| formula | space group | case | functional | remark | defect formation energy [eV] |
|---|---|---|---|---|---|
| TaNb3Co8 | No. 156 | neutral V_Co defect (site 2 of 4), relative to the pure elements, supercell of 36 atoms | MS-PBEl | doubtful: it includes the strain energy of another functional's geometry | 1.81 |
| SnSi6 | No. 12 | neutral Li_i defect, Sn-rich case, periodic cell with 42 atoms | DFT-PBEsol | - | -0.05 |
| FeCo2PdNi4 | No. 115 | neutral Fe_Pd defect, relative to the pure elements, supercell of 32 atoms | BEEF-vdW | doubtful: it includes the strain energy of another functional's geometry | -0.31 |
| Sn2Ge5Si | No. 25 | neutral V_Ge defect (site 3 of 5), relative to the pure elements, supercell of 32 atoms | optPBE-vdW | doubtful: it includes the strain energy of another functional's geometry | 1.51 |